Simulation summary

Within r²SCAN+D3(BJ)+SOC, the (110) surface of Nb2Ru3Al in P4/mmm (4.4 Å film) is found to have a surface energy per unit area of 2.61 J/m^2. A (001) slab of orthorhombic VW2Si6 in C222 (12.9 Å slab) was studied in HSE06 (remark: doubtful: it includes the strain energy of another functional's geometry), where its surface energy per unit area equals 2.37 J/m^2. Within LDA, a (101) slab of tetragonal CoNbGe2 in P4/nmm (13.5 Å slab) (remark: doubtful: it includes the strain energy of another functional's geometry) is found to have a surface energy per unit area of 2.07 J/m^2. Within PBEsol, the (100) surface of ThPt2 in I4/mmm (8.3 Å film) is found to have a surface energy per unit area of 1.80 J/m^2. Within r²SCAN, a (100) slab of tetragonal Co2ZrGe2 in I4/mmm (5.7 Å slab) is found to have a surface energy per unit area of 2.29 J/m^2. Within PET-OMat-S (machine-learned potential), a (101) slab of tetragonal TiNiGe2 in P4/nmm (10.1 Å slab) is found to have a surface energy per unit area of 1.43 J/m^2. Within rVV10, a (111) slab of L1₂-ordered Pd3Ag (11.3 Å slab) (remark: doubtful: it includes the strain energy of another functional's geometry) is found to have a surface energy per unit area of 1.42 J/m^2. The (11-20) surface of delafossite PdCoO2 in R-3m (8.4 Å film) was studied in BEEF-vdW (remark: doubtful: it includes the strain energy of another functional's geometry), where its surface energy per unit area equals 1.39 J/m^2. Within PET-OMat-S (machine-learned potential), a (11-20) slab of trigonal NiCu3Al6 in P3m1 (6.1 Å slab) is found to have a surface energy per unit area of 1.20 J/m^2. Within PET-MAD-S 1.6 (machine-learned potential), the (110) surface of NbRhAu in I4mm (4.7 Å film) is found to have a surface energy per unit area of 1.76 J/m^2. A (11-20) slab of rhombohedral Cu4Al3 in R3m (6.8 Å slab) was studied in HSE06 (remark: doubtful: it includes the strain energy of another functional's geometry), where its surface energy per unit area equals 1.16 J/m^2. Within rigid-ion Morse (force field), a (110) slab of monoclinic Ca2Ti2SnO8 in C2/m (15.8 Å slab) is found to have a surface energy per unit area of 1.19 J/m^2. Within r²SCAN, the (100) surface of In5Ge in Cmmm (10.6 Å film) is found to have a surface energy per unit area of 0.33 J/m^2. Within HISS, a (10-11) slab of rhombohedral Ca4Ag2Ga in R-3m (8.8 Å slab) (remark: doubtful: it includes the strain energy of another functional's geometry) is found to have a surface energy per unit area of 0.63 J/m^2. Within PET-MAD-S 1.6 (machine-learned potential), a (110) slab of tetragonal CaY8 in I4/mmm (7.5 Å slab) is found to have a surface energy per unit area of 1.12 J/m^2. A (010) slab of monoclinic LaYO4 in Cm (5.9 Å slab) was studied in PBEsol, where its surface energy per unit area equals 1.14 J/m^2.